According to HSE06, Ag1 Al2 Cu1 Se4 (space group No. 82) has an E$_{form}$ of -0.8 eV/atom.